## am-SiO2 with a surface OH concentration of 4.1 per nm², C atom (in CH4Si; bonded to 3 H and Si) of the adsorbed product of the step O-H* + O-SiH2Me* → (O)2SiHMe* + H2 (earlier: SiH3Me binds at O-H and loses H as H2), coverage 0.69 per nm²
r2SCAN ΔSCF on r2SCAN+rVV10 geometries results
remark: not checked against measurements; one small patch, and a learned potential made the glass; the surface is metastable, as it has a lower form; the product may have lower forms
core-level C 1s binding-energy shift (relative to C bonded to 3 H and Si in gaseous SiH3Me): -0.10 eV
initial-state part of the C 1s shift (relative to C bonded to 3 H and Si in gaseous SiH3Me): 0.51 eV
final-state (screening) part of the C 1s shift (relative to C bonded to 3 H and Si in gaseous SiH3Me): -0.61 eV

## α-Al2O3 [R-3c], Mg on Al's site next to a vacancy of Al, in its lowest form at each charge
DD-r2SCAN results
remark: the pair may not be bound; the supercell may bias an open shell's anisotropy; not checked against measurements
algebraically smallest eigenvalue of Pij, the elastic dipole tensor, in the -3 charge state with EF at the valence-band edge (positive if the crystal expands): 7.2 eV
intermediate principal double-force moment of the defect (elastic dipole, positive = expansive), charge -3, Fermi level at the top of the valence band: 23.6 eV
highest principal component of the elastic dipole tensor, P_max (charge state -3, Fermi level at the valence band maximum, positive for expansion of the host): 26.9 eV

## hydroxylated hexagonal La2O3(0001) at a coverage of 10.0 OH per nm², band of the O-H stretch of weakly hydrogen-bonded OH bonded to three La (the higher in wavenumber of 2 such; one mode per cell), 1.2 nm² cell
PBEsol results
remark: not checked against measurements; one of several forms of this termination
IR intensity per cell with the field normal to the surface: 8.4 km/mol

## clean Si0.5Ge0.5(100) p(2x2) slab with tilted dimers, recoil ejection of Ge from the surface, kick along the outward normal to the Ge atom, which has 3 Ge-Si bonds to the surface and lies 0.05 Å below the highest atom, 1.22 nm² cell at 0 K, one trajectory after a recoil of 8.459 eV
r2SCAN molecular dynamics results
magnetic moment from the spin density inside the Ge's atomic spheres at a simulation time of 10.69 fs: 0.00 μ_B
magnetic moment from the spin density inside the Ge's atomic spheres at a simulation time of 23.09 fs: 0.00 μ_B
magnetic moment from the spin density inside the Ge's atomic spheres at a simulation time of 37.33 fs: 0.00 μ_B
magnetic moment from the spin density inside the Ge's atomic spheres at a simulation time of 51.22 fs: 0.44 μ_B
magnetic moment from the spin density inside the Ge's atomic spheres at a simulation time of 70.45 fs: 0.54 μ_B
magnetic moment from the spin density inside the Ge's atomic spheres at a simulation time of 92.23 fs: 0.62 μ_B

## monoclinic ZrO2, As_O center, threefold O site, charge +5, As relaxed off the site, like an interstitial beside a vacancy, no free-carrier scattering, 1e20 defects/cm³, averaged over directions
r2SCAN + T-matrix and Boltzmann transport results
remark: this method missed its lab check on dopants that give free carriers; the defect's scattering is probably a little low; the host's anharmonic force constants fit less well than usual
κ_lat at 300 K with the defect modeled as a pure force-constant perturbation: 7.13 W/mK

## sixfold-coordinated site on GaF3(01-12), reaction Ga(Me2amd)2* + F* → Ga vacancy + GaF(Me2amd)2(g) (Me2amd = N,N'-dimethylacetamidinate) at a top Ga atom (originally bonded to 6 F), 2.01 nm² cell
RPBE//r2SCAN+rVV10 results
remark: not checked against measurements; a state may be metastable
E_des of the etch product: 0.49 eV

## (010)-oriented β-Ga2O3 with a hydroxylated surface (terminal OH: 5.8 × 10¹⁴ cm⁻², bridging OH: 5.8 × 10¹⁴ cm⁻²), adsorbed product of the step OH* + AcOH → OAc* + H2O, coverage 0.73 per nm²
r2SCAN on r2SCAN+rVV10 geometries results
remark: the product may have lower forms
vacuum level with the adsorbate relative to that of the adsorbate-free surface: -0.21 eV

## β-ZrF4 (-111) facet, ligand transfer F* + Al(CH3)3 → CH3* + AlF(CH3)2, which hands CH3 to a top Zr atom (originally bonded to 6 F), 1.80 nm² cell
rev-vdW-DF2//r2SCAN+rVV10 results
remark: not checked against measurements
energy of the lowest-energy bound state located relative to the separated reactants: -1.25 eV
ΔE_reaction, most strongly bound state found to noninteracting products: 1.61 eV

## InGaZnO4 in a low-density amorphous state at 5.53 g/cm³, Ga atom (with a share of the trapped electrons; neighbours O at 1.87, 1.87 and 2.04 Å; nearest metal Zn at 2.40 Å; 1.45 Å from the defect) at an O vacancy with one H 2.7 Å away (charge -1; as H on metal; the missing O was bonded to 1 Ga and 2 Zn; the metals nearest to the vacant site are Ga at 1.4 Å, Zn at 1.8 Å, Ga at 2.9 Å, Zn at 3.4 Å and Ga at 3.7 Å)
LAK ΔSCF on r2SCAN geometries results
remark: not checked against measurements; a learned potential made the glass; metals trap two of the electrons, and in HSE06 such forms are almost never as stable as charge +1; without the cell's charged background, about 0.2 eV higher per unit of positive charge
EB(Ga 2p) − ⟨EB(Ga 2p, defect-free film)⟩: -0.81 eV

## Ge(100) 2×1 with both atoms of every dimer bearing one H, and Br in place of 3.1 H per nm², 1.28 nm² cell
HSE06//r2SCAN+rVV10 results
remark: r2SCAN+rVV10 missed its lab check on level shifts
E_VBM − E_vac for the upper half of the slab: -6.04 eV
conduction band edge of the slab's upper half on the absolute (vacuum) scale: -4.26 eV

## the reaction N2* → 2 N* on Mo(321) precovered with 12.6 NH per nm², 1.11 nm² cell
optB88-vdW//rev-vdW-DF2 results
remark: not checked against measurements
ΔE_rxn (species adsorbed separately): -1.91 eV

## P6₃mc phase of InN with 2.78% of its indium atoms replaced by carbon (8.9×10²⁰ cm⁻³), periodic array of neutral dopants, at the undoped r2SCAN lattice, site symmetry m, no spin-orbit coupling
LAK on r2SCAN geometries results
remark: the same calculation in HSE06 missed its lab check
calculated bandgap shift of the undoped host with the same number of added electrons and a uniform compensating background: -0.018 eV
absorption-edge upshift ΔE (undoped host + jellium, same electron concentration n): 1.662 eV
electron effective mass from the plasma frequency (undoped host in jellium, same n): 0.413 m₀
bare plasma energy of the jellium-doped host at the same electron density: 1.72 eV